With ωB97X-D3(BJ), we obtain for gas-phase protolytic ligand exchange between MoF<sub>6</sub> and (CH<sub>3</sub>)<sub>3</sub>CNH<sub>2</sub> forming Mo((CH<sub>3</sub>)<sub>3</sub>CNH)F<sub>5</sub> and HF a r(Mo–N) for the bond formed in the first product of 1.90 Å, a MBO of the newly formed Mo–N bond in product 1 of 1.34, a Hirshfeld atomic charge of molybdenum in product 1 of 1.04 e, a r_H–F (new bond in product 2) of 0.93 Å and a second-product Mayer bond order for the newly created H–F bond of 0.97.
With ωB97X-D3(BJ), we obtain for the homogeneous gas-phase protolytic reaction between MoF<sub>6</sub> and N<sub>2</sub>H<sub>4</sub> producing Mo(NH<sub>2</sub>NH)F<sub>5</sub> and HF a r(Mo–N) for the bond formed in the first product of 2.01 Å, a MBO of the newly formed Mo–N bond in product 1 of 1.60, a Hirshfeld atomic charge of molybdenum in product 1 of 1.00 e, a r_H–F (new bond in product 2) of 0.93 Å and a second-product Mayer bond order for the newly created H–F bond of 0.97.
Calculations on gaseous Mo(NMe2)⁺ (quintet, cation of: (dimethylamido)molybdenum) with ωB97X-D3(BJ) yield a Mo–N separation of 1.866 Å.
With ωB97X-D3(BJ), we obtain for gaseous Mo(NCMe)2 (name: bis(acetonitrile)molybdenum) a Mo–N distance (center to ligand) of 2.104 Å and a N–Mo–N valence angle of 180 degrees.
With ωB97X-D3(BJ), we obtain for the gas-phase protolysis MoCl4 + (CH3)2NNH2 → Mo(CH3N(CH3)NH)Cl3 + HCl a r(Mo–N) for the bond formed in the first product of 1.91 Å, a MBO of the newly formed Mo–N bond in product 1 of 1.40, a Hirshfeld atomic charge of molybdenum in product 1 of 0.59 e, a r_H–Cl (new bond in product 2) of 1.28 Å and a second-product Mayer bond order for the newly created H–Cl bond of 0.99.
With ωB97X-D3(BJ), we obtain for gaseous Mo(NtBu)(OH)⁺ (triplet, cation of: (tert-butylimido)(hydroxo)molybdenum) a Mo–N separation of 1.667 Å, a Mo–O separation of 1.840 Å and a ∠N–Mo–O of 115 degrees.
Calculations on the gas-phase protolysis Mo(CH2CHCH2)Cp(CO)2 + N2H4 → Mo(CH2CHCH2)(NH2NH)(CO)2 + CpH with ωB97X-D3(BJ) yield a r(Mo–N) for the bond formed in the first product of 1.97 Å, a MBO of the newly formed Mo–N bond in product 1 of 1.17, a Hirshfeld atomic charge of molybdenum in product 1 of 0.45 e, a r_H–C (new bond in product 2) of 1.11 Å and a second-product Mayer bond order for the newly created H–C bond of 0.92.
Calculations on the gas-phase protolysis MoCp(CO)2(NO) + N2H4 → Mo(NH2NH)(CO)2(NO) + CpH with ωB97X-D3(BJ) yield a r(Mo–N) for the bond formed in the first product of 1.99 Å, a MBO of the newly formed Mo–N bond in product 1 of 0.98, a Hirshfeld atomic charge of molybdenum in product 1 of 0.43 e, a r_H–C (new bond in product 2) of 1.11 Å and a second-product Mayer bond order for the newly created H–C bond of 0.92.
Calculations on the gas-phase ligand exchange MoO2Cl2 + Al(N(CH3)2)3 → MoO2(N(CH3)2)Cl + Al(N(CH3)2)2Cl with ωB97X-D3(BJ) yield a r(Mo–N) for the bond formed in the first product of 1.89 Å, a MBO of the newly formed Mo–N bond in product 1 of 1.05, a Hirshfeld atomic charge of molybdenum in product 1 of 0.88 e, a r_Al–Cl (new bond in product 2) of 2.10 Å, a second-product Mayer bond order for the newly created Al–Cl bond of 1.13 and a partial atomic charge of aluminum in the second product (Hirshfeld method) of 0.57 e.
Calculations on gaseous Mo(NtBu)2F2⁻ (doublet, anion of: bis(tert-butylimido)difluoromolybdenum) with ωB97X-D3(BJ) yield a Mo–N distance (center to ligand) of 1.748 Å, a Mo–F distance (center to ligand) of 1.967 Å, a F–Mo–F valence angle of 85 degrees, a ∠F–Mo–N of 114 degrees and a N–Mo–N valence angle of 113 degrees.
With ωB97X-D3(BJ), we obtain for the gas-phase protolysis MoO2Cl2 + (CH3)3CNH2 → MoO2((CH3)3CNH)Cl + HCl a r(Mo–N) for the bond formed in the first product of 1.90 Å, a MBO of the newly formed Mo–N bond in product 1 of 1.08, a Hirshfeld atomic charge of molybdenum in product 1 of 0.88 e, a r_H–Cl (new bond in product 2) of 1.28 Å and a second-product Mayer bond order for the newly created H–Cl bond of 0.99.
With ωB97X-V, we obtain for an intermediate of the gas-phase ligand exchange Mo(N(CH3)2)4 + BH3 → MoH(N(CH3)2)3 + BH2N(CH3)2 (singlet, with both the old and the new bonds) a Mo–N distance (bond broken in the reaction) of 2.10 Å, a Mo–N Mayer BO (bond cleaved in the reaction) of 0.57, a B–H distance (bond broken in the reaction) of 1.27 Å, a B–H Mayer BO (bond cleaved in the reaction) of 0.67, a distance between the Mo and H atoms that become bonded in the reaction of 1.96 Å and a Mayer bond index of the Mo-H bond that the reaction creates of 0.29.